Simulation summary

CsPbFBr2 in P4/mmm, -2.25% uniaxial strain along [110] by DFT (LDA) → V/N 32 Å³ per atom
BaAl2TiO6 in R32 by r²SCAN+D3(BJ)-ATM → average electron effective mass 1.08 m0